With r2SCAN, we obtain for the LaRb₂F₅ (101) surface (Pnma) a VBM depth below vacuum of 7.17 eV. Calculations on Ta₄NiN₃ (P6₃/mmc) with r2SCAN yield a density of 14.54 g/cm^3, an E_hull (compound itself excluded from the hull) of 275 meV/atom, a cohesive energy Ec of 7.20 eV per atom and a density of states at the Fermi level of 0.62 per eV per atom. With HSE06, we obtain for AlCaSi₄N₇ (P6₃mc) a calculated min. direct gap of 3.57 eV. Calculations on Zn3TeSe2O4 (P21) with r²SCAN+rVV10 yield a formation energy of -1.07 eV per atom. Calculations on GeSeS (P4̄) with HSE06 yield a calculated min. direct gap of 2.85 eV. Calculations on AuZrMg₂ (P4/mmm) with r2SCAN (remark: the magnetic order is undecided) yield a net magnetization of 0.00 μB/atom. Calculations on Cr₃SrSi (P4/nmm) with r2SCAN yield a net magnetization of 0.00 μB/atom. Calculations on CoZn (C2221) with r2SCAN yield a calculated bandgap energy of 0.00 eV.